Computed values

* non-crystalline Al2O3 with an areal fluorine density of 7.2 atoms nm⁻², reaction F* + MoCl5 → Cl* + MoFCl4 at a full inhibitor layer of aniline (bound by aniline → aniline*; 0.9 per nm²), A = 1.11 nm², P = 10 Pa: transition-state theory on HSE06-D3(BJ)//r2SCAN+rVV10 (remark: not checked against measurements; from a constrained structure, not a true saddle; one patch of a glass that a learned potential made; the products lie above the transition state; the slab has a lower form; with estimated vibrations) lg(r_net / s⁻¹) per site, competing pathways excluded, T = 250 °C 1.8, lg(r_net / s⁻¹) per site, competing pathways excluded, T = 400 °C 1.0, lg(r_net / s⁻¹) per site, competing pathways excluded, T = 550 °C 0.6
* clean Ru(0001), reaction Ru(acac)3 → C15H20O6Ru* + H* (by C-H scission; Ru(acac)3 = tris(acetylacetonato)ruthenium) at a full inhibitor layer of aniline (bound by aniline → C6H6N* + ½ H2; 1.9 per nm²), A = 1.57 nm², P = 10 Pa: transition-state theory on r2SCAN+rVV10 (remark: not checked against measurements; from a constrained structure, not a true saddle; the top may be a constrained point on the way into the layer; with estimated vibrations) E_a(from adsorbed state, 250 °C) in the Arrhenius rate law 0.46 eV, log10 of the pre-exponential factor for the reaction from the adsorbed state in s⁻¹ at 250 °C 12.1, common logarithm of the forward reaction rate coefficient (per second, from the adsorbed state) at 250 °C 7.6, log10 of the reverse rate constant in s⁻¹ at 250 °C 4.0, log10 of the reactive sticking probability at 250 °C -2.8